{"formula": "cubic ZrCuGa", "sg": "F-43m", "xc": "PET-OMat-S (machine-learned potential)", "modulus of rigidity (Hill average) [GPa]": 59.44, "E_VRH [GPa]": 151.2, "C11 [GPa]": 191.0, "C12 [GPa]": 69.91, "C44 [GPa]": 58.71, "Poisson's ratio ν_H in the Hill approximation": 0.272}
{"formula": "rhombohedral LiLaSn2O6", "sg": "R3", "xc": "SevenNet-0+D3(BJ) (machine-learned potential)", "C44 [GPa]": 60.13, "Poisson's ratio ν_H in the Hill approximation": 0.302, "polycrystalline longitudinal elastic wave velocity v_l [km s⁻¹]": 5.757, "shear sound speed (polycrystalline) [km s⁻¹]": 3.063, "θ_D from the mean sound velocity [K]": 437.0}